## GaN in P63mc, Y on Ga's site at the threading screw (c-type) dislocation, Burgers vector [0001], line along [0001], lowest core structure found, one defect per 10.4 Å of line
dielectric-dependent r2SCAN hybrid on r2SCAN geometries results
remark: the same calculation in r2SCAN missed its lab check in Si
binding energy to the dislocation in charge state 0 (positive = attractive): 1.61 eV

## the aqueous cleavage of the Ge-O bond of GeF3-OSi(OH)3 (a cluster model of a silicate of Ge) by OH⁻, 3 further explicit waters, etchant at 1 mol/L, associative path
r2SCAN-D4/SMD//B3LYP-D4 results
remark: this method missed its lab check
complexation free energy at 25 °C (reactant complex minus separated reactants): -34.3 kJ/mol
relative Gibbs energy of intermediate 1 (adduct, 25 °C, separated reactants = 0): -75.4 kJ/mol
Gibbs energy ΔG of the 2nd intermediate (addition complex) relative to the infinitely separated reactants at 25 °C: -140.1 kJ/mol
free energy of the Ge–O bond-forming transition state TS3 relative to the isolated reactants at 25 °C: -118.8 kJ/mol
G_rel of the 3rd intermediate (adduct, T = 25 °C, zero at isolated reactants): -134.1 kJ/mol
ΔG(INT4) vs. separated reactants (adduct, 25 °C): -109.4 kJ/mol

## amorphous In-Ga-Zn oxide (In:Ga:Zn = 3:2:1), O atom (bonded to 1 In, 1 Ga and 1 Zn; 2.46 Å from the defect) at an O vacancy (charge +2; the missing O was bonded to 1 In, 2 Ga and 1 Zn; nearest metals In at 2.3 Å, Ga at 2.3 Å, Ga at 2.4 Å, Zn at 2.9 Å and Ga at 3.0 Å)
r2SCAN meta-GGA results
remark: not checked against measurements; a learned potential made the glass; without the cell's charged background, about 0.2 eV higher per unit of positive charge; with the core hole its sign may differ
O 1s BE shift (initial state only) vs. mean O BE of the defect-free film: 0.03 eV
initial-state oxygen 1s core-electron binding energy minus that of the same atom without the defect: 0.21 eV

## H loss from CH2CH* to give CH2C* and H* on the Si-terminated (210) facet of HfSi (axis convention b < c < a)
harmonic transition-state theory on rev-vdW-DF2 results
remark: this method missed its lab check on barriers
log₁₀ of the forward rate constant k_f (s⁻¹) at 200 °C: 5.3
log₁₀ of the forward rate constant k_f (s⁻¹) at 300 °C: 6.7
log₁₀ of the forward rate constant k_f (s⁻¹) at 400 °C: 7.7
log10 of the reverse rate constant in s⁻¹ at 300 °C, per site at unit coverages: 7.7

## dissociation step H2(a) → 2 H(a) over Rh(211) with an acac surface density of 2.2 nm⁻², 1.78 nm² cell, acac: acetylacetonate
harmonic transition-state theory on r2SCAN+rVV10//rev-vdW-DF2 results
remark: the same calculation in rev-vdW-DF2 missed its lab check on clean surfaces' barriers; the slab's lower magnetic state isn't used
log10 of the reverse rate constant in s⁻¹ at 300 °C, per site at unit coverages: 6.9
base-10 logarithm of the reaction probability per incident gas molecule at 300 °C, if not blocked by the layer: 0.0

## Si4O5N2 on Si(001), Si atom (bonded to 1 S at 2.13 Å and 3 Si at 2.31 to 2.34 Å; bonded to the added S; 1.3 Å into the Si from the interface) at a Si dangling bond (backed by three Si, a model of the Pb1 centre) with added SH (charge 0; 0.4 Å into the Si from the interface) in a stack
r2SCAN ΔSCF on HSE06 geometries results
remark: atoms' shifts narrowly missed their lab check; one small model of the interface; the frozen core made Si's shifts 12% too large in test molecules
ΔBE (Si 2p, same atom, with defect minus without): 0.29 eV

## hydroxylated α-cristobalite SiO2(101) (single silanols, 4.9 OH/nm²), Si atom (in C4H12NO3Si; bonded to H, O and N, and to O of the surface) of the adsorbed product of the step O-SiH2(NHtBu)* + O3 → O-SiH(NHtBu)(OOOH)* (earlier: SiH2(NHtBu)2 binds at O-H and loses NHtBu as tBuNH2), adsorbed at an areal density of 0.61/nm²
r2SCAN ΔSCF on r2SCAN+rVV10 geometries results
remark: not checked against measurements; the product may have lower forms
core-level Si 2p3/2 binding-energy shift (relative to Si bonded to 2 H and 2 N in gaseous SiH2(NHtBu)2): 1.58 eV
initial-state part of the Si 2p3/2 shift (relative to Si bonded to 2 H and 2 N in gaseous SiH2(NHtBu)2): 2.01 eV
final-state (screening) part of the Si 2p3/2 shift (relative to Si bonded to 2 H and 2 N in gaseous SiH2(NHtBu)2): -0.43 eV

## HfAl3 in No. 139, free-standing (001) nanofilm (thickness 1.11 nm), D0₂₂ structure, 5 atomic layers, Al-terminated on both faces, 300 K, current along [010]
PBEsol on rescaled r2SCAN geometries results
remark: not checked against measurements
G_ball/W (ΔE_F = -0.2 eV): 6.37 G₀/nm
G_ball/W (ΔE_F = -0.1 eV): 6.34 G₀/nm
G_ball/W (ΔE_F = +0.1 eV): 6.94 G₀/nm
G_ball/W (ΔE_F = +0.2 eV): 6.11 G₀/nm

## one Hf atom on substrate-free monolayer 1H-MoTe2 with an isolated O_Te point defect in the top Te sublayer
rev-vdW-DF2 on r2SCAN+rVV10 geometries results
remark: the same calculation in r2SCAN+rVV10 missed its lab check; the top is a crossing of two electronic states; the atom pulls one of the sheet's from its place
saddle-point energy for permeation relative to the free atom: -1.81 eV
ΔE_TS for passing through the sheet (ref. adatom on pristine sheet): 0.04 eV

## Mo in Im-3m, cleavage through a sheet of Fe on Mo sites in the (100) plane, 2.52 Fe per nm² or 1 per 4 primitive cells of the plane, neutral cell, cut between atomic planes 1.58 Å apart
r2SCAN meta-GGA results
remark: r2SCAN probably overstates the clean faces' magnetism
energy per unit area to pull the two half-crystals rigidly apart by 0.25 Å: 0.407 J/m2
energy per unit area to pull the two half-crystals rigidly apart by 0.45 Å: 1.105 J/m2
energy per unit area to pull the two half-crystals rigidly apart by 0.65 Å: 1.920 J/m2
energy per unit area to pull the two half-crystals rigidly apart by 0.9 Å: 2.927 J/m2
energy per unit area to pull the two half-crystals rigidly apart by 1.4 Å: 4.567 J/m2
energy per unit area to pull the two halves far apart without relaxation: 7.153 J/m2

## bare Cu2O(111), O atom (bonded to H and C, and to Cu of the surface; donating an H bond to O) of intact adsorbed iPrOH, coverage 0.81 per nm²
PBEsol ΔSCF on r2SCAN+rVV10 geometries results
remark: not checked against measurements; another termination may be more stable; the surface is metastable, as it has a lower form; includes a rearrangement of the slab
ΔE_B O 1s vs. gas-phase iPrOH O bonded to H and C: 0.04 eV

## NbC in No. 225, Ti substitutional on Nb, chemical-potential range limited by precipitation of the pure elements or by vacancies forming spontaneously, without other compounds as competing phases
optB86b-vdW on r2SCAN geometries results
remark: not checked against measurements
defect formation energy of dissolved Ti, Nb-rich chemical potentials, bulk Ti reference: -2.03 eV
defect formation energy of dissolved Ti, C-rich chemical potentials, bulk Ti reference: -2.16 eV

## NH2/NH-terminated β-Si3N4(0001) (6.0 and 6.0 nm⁻², respectively), reaction N-SiH2(NHtBu)* + N → N-SiH(NHtBu)* + NH (hydrogen abstraction by a radical; following N-H* + SiH2(NHtBu)2 → N-SiH2(NHtBu)* + tBuNH2; the grafted Si is bonded to one NH of the surface), simulation cell of area 1.50 nm²
transition-state theory on RPBE//r2SCAN+rVV10 results
remark: not checked against measurements
log10 of the reaction rate per free site (s⁻¹) from the gas phase at 1 Torr and 100 °C: 2.6
log10 of the reaction rate per free site (s⁻¹) from the gas phase at 1 Torr and 200 °C: 3.2
log10 of the reaction rate per free site (s⁻¹) from the gas phase at 1 Torr and 300 °C: 3.5
log10 of the reaction rate per free site (s⁻¹) from the gas phase at 1 Torr and 400 °C: 3.8

## rock-salt TaC in No. 225, W substitutional on Ta
DFT (PBEsol) results
remark: not checked against measurements
isotropic elastic dipole (positive for lattice expansion): -3.2 eV

## surface step CCC* → C2* + C* over Al/Cu-terminated θ-CuAl2(101)
rev-vdW-DF2 results
remark: this method missed its lab check; the surface itself rearranges
activation energy (E_a) relative to the adsorbed reactant state: 1.51 eV

## amorphous Ga-Zn oxide (Ga:Zn = 5:1), O atom (neighbours Ga at 1.83 Å (which has 4 O), Ga at 1.92 Å (4 O), Zn at 1.98 Å (4 O); 2.48 Å from the defect) at an O vacancy holding one H (charge +1; as H on metal; the missing O was bonded to 3 Ga; nearest metals Ga at 1.8 Å, Ga at 2.3 Å, Ga at 3.1 Å, Zn at 3.1 Å and Ga at 3.5 Å)
HSE06 on r2SCAN geometries results
remark: such values missed their lab check; a learned potential made the glass
NQCC C_Q for ¹⁷O: 6.26 MHz
asymmetry η_Q of the quadrupole coupling tensor: 0.54

## bare Ag(111), surface Ag atom (bonded to 9 Ag, and to C of the adsorbate; 0.1 Å above the adsorbate-free surface's top heavy atom) beside the adsorbed product of the step ZnEt2 → ZnEt* + Et*, coverage 0.87 per nm²
r2SCAN on r2SCAN+rVV10 geometries results
remark: the product may have lower forms
ground-state q_Bader(Ag): 0.06 e
Bader charge on Ag in the core-hole state, including the charge of the hole: 0.49 e

## cleavage of the Si-O bond of Si(SiH3)3-OH, a cluster model of silicon, by H₂O in aqueous solution, extra explicit H2O: 3, medium: pure water, mechanism: associative
ωB97M-V/SMD//B3LYP-D4 results
remark: this method missed its lab check
ΔG‡ component at 25 °C from the electronic energy in vacuum: 69.4 kJ/mol
continuum solvation contribution to ΔG‡ at 25 °C: -16.4 kJ/mol
zero-point energy contribution to the Gibbs free energy of activation at 25 °C: -1.2 kJ/mol
thermal enthalpy contribution to ΔG‡ at 25 °C: -3.3 kJ/mol
entropic component of the activation free energy (−TΔS, 25 °C): 52.3 kJ/mol

## Fe adatom on free-standing graphene with a H-passivated six-atom pore (one ring missing), one H on each of the 6 rim atoms, transition state for permeation through the layer
r2SCAN+rVV10 results
remark: the top is a crossing of two electronic states
vertical distance from the sheet midplane: 0.78 Å
Bader effective charge of Fe, positive for electron loss: 0.62 e
sheet deformation energy: 1.86 eV

## Ru2Si in No. 62, isolated [010] wire in vacuum, 0.61 nm in diameter,, wire stoichiometry Ru6Si3, 9 atoms in the 1D unit cell
PBEsol on rescaled r2SCAN geometries results
g(E_F), electronic density of states per atom at the Fermi level: 1.07 states/(eV atom)

## the transition state of the gas-phase protolysis MoBr4 + CH3OH → Mo(CH3O)Br3 + HBr, triplet path
ωB97X-D3(BJ) results
breaking Mo–Br bond length: 2.74 Å
Mayer bond order of the scissile molybdenum–bromine bond: 0.53
breaking H–O bond length: 1.39 Å
Mayer bond order of the scissile hydrogen–oxygen bond: 0.21
r(Mo–O) for the bond being formed: 1.92 Å
Mayer bond order (MBO) of the Mo–O bond being formed: 0.78

## gas-phase GeCl3(CF3COCHCOCF3) → GeCl3 + CF3COCHCOCF3, hfac: hexafluoroacetylacetonato
B2GP-PLYP-D3(BJ)//ωB97X-D3(BJ) results
remark: not checked against measurements
dissociation energy at 0 K: 3.19 eV

## In diffusion along the Ir(111)/O-terminated α-quartz SiO2(0001) coincidence interface, surface cell ratio 13:4, misorientation 13.9°, ε1 = -0.4% and ε2 = -0.4% in SiO2
r2SCAN meta-GGA results
remark: this method missed its lab check; an idealized interface
diffusion barrier of the In_IrV_Ir pair along [-101]: 2.66 eV
diffusion barrier of the In_IrV_Ir pair along [1-21]: 2.66 eV

## O diffusion toward the bulk at the tetragonal WSi2(112) surface with Si termination, 4.8 oxygen adatoms per square nanometer (4 per cell), all left on the surface but the most weakly bound, which moves from its best surface site to its best buried site no deeper than 2.15 Å
RPBE on rescaled rev-vdW-DF2 geometries results
remark: not checked against measurements; a lower route may have been missed; the saddle leads to a state with another adatom moved; not the effective barrier, as the route passes a lower minimum that would trap the atom
E_TS − E_IS without zero-point energy: 2.81 eV

## a Ga vacancy near the interface of HfO2 on GaN(0001), 6.1 Å into the GaN from interface 1, the Ga face, (0001), of GaN against HfO2, at a site bonded to 4 N, Fermi level at the VBM of GaN, against α-Ga
HSE06 hybrid DFT results
remark: one site in one model; not converged with the cell's size; a hybrid's energy for a metal is a doubtful reference; not checked against measurements
formation energy of the defect with charge q = -3: 12.63 eV

## monoclinic ZrO2 in P21/c, Sc on Zr's site next to interstitial H, charge 0
r2SCAN meta-GGA results
remark: such values missed their lab check
initial-state O 1s core-level binding energy shift relative to the pristine crystal for an atom 1.3 Å from the defect center: 1.12 eV
initial-state O 1s core-level binding energy shift relative to the pristine crystal for an atom 1.6 Å from the defect center: -0.16 eV
initial-state O 1s core-level binding energy shift relative to the pristine crystal for an atom 2.2 Å from the defect center: -0.17 eV
initial-state O 1s core-level binding energy shift relative to the pristine crystal for an atom 2.5 Å from the defect center: -0.21 eV
initial-state O 1s core-level binding energy shift relative to the pristine crystal for an atom 2.8 Å from the defect center: -0.14 eV
initial-state O 1s core-level binding energy shift relative to the pristine crystal for an atom 2.9 Å from the defect center: -0.09 eV

## interstitial C beneath the TiN(100) surface, 1.4 × 10¹⁴ C atoms/cm², most stable position in the 2.15–4.3 Å depth range
BEEF-vdW on rescaled rev-vdW-DF2 geometries results
remark: the same calculation in rev-vdW-DF2 missed its lab check on pure metals; a host atom moved far off its site
absorption energy E_abs (C from gaseous CH4 minus 2 H2, negative values exothermic): 5.90 eV

## 4H-SiC in No. 186, complex formed by a S substitutional on C and the Si vacancy, 4H polytype, charge 0, spin 1, on the hexagonal site of C and the hexagonal site of Si, about Cs symmetry, nucleus: Si with 4 C at 1.83 to 1.91 Å, 1.83 Å from the atom with the most spin, mean of 2 alike, the higher in isotropic coupling's size of 2 such
DD-PBE0 on HSE06 geometries results
remark: the isotropic part lacks core polarization
²⁹Si isotropic hyperfine coupling constant: 12.2 MHz
axial spin-dipolar term b of the ²⁹Si A-tensor (A∥ = a_iso + 2b): -0.49 MHz

## gaseous BCl2(NHMe), name: dichloro(methylamino)borane
binary-encounter-Bethe (BEB) theory on G0W0 levels//ωB97X-D3(BJ) results
remark: this method missed its lab check
total electron-impact ionization cross section at the peak: 13.8 Å²

## β-Ga2O3, clean (010) surface, ordered monolayer of the amine C8H19N (R-NH2 → RNH2*, R = octyl), surface density 1.46 molecules per nm², 1 in each cell
r2SCAN+rVV10 on rev-vdW-DF2 geometries results
remark: not checked against measurements; the uncoated surface has a lower, rebuilt form
grafting energy per molecule from the vapour onto the ungrafted surface (favourable when negative): -2.84 eV

## FE Hf0.5Zr0.5O2(111) (Pca2_1) between (111)-oriented rhodium plates with no voltage across them, 6 cation planes thick, ordered alloy, fcc Rh strained to fit the film, abrupt single-domain model, polarization counted from cubic fluorite, with 1/2 O removed for each outermost cation at its top interface
r2SCAN+rVV10 results
remark: not checked against measurements
change in mean electron barrier of both interfaces on polarization reversal (P_up − P_down): -0.04 eV
energy of the up-polarized state relative to the down-polarized state: -0.05 J/m2
V_top for equally stable P↑ and P↓ states (first order): 0.08 V

## gas-phase abstraction by CH3 from Zr(N(CH3)2)4, giving Zr(CH3NCH2)(N(CH3)2)3 + CH4
transition-state theory with Eckart tunneling on PW6B95-D3(BJ)//ωB97X-D3(BJ) results
remark: not checked against measurements
log10 of the high-pressure-limit rate constant (cm³ molecule⁻¹ s⁻¹) at 100 °C: -15.2
log10 of the high-pressure-limit rate constant (cm³ molecule⁻¹ s⁻¹) at 200 °C: -14.8
log10 of the high-pressure-limit rate constant (cm³ molecule⁻¹ s⁻¹) at 300 °C: -14.4
log10 of the high-pressure-limit rate constant (cm³ molecule⁻¹ s⁻¹) at 400 °C: -14.1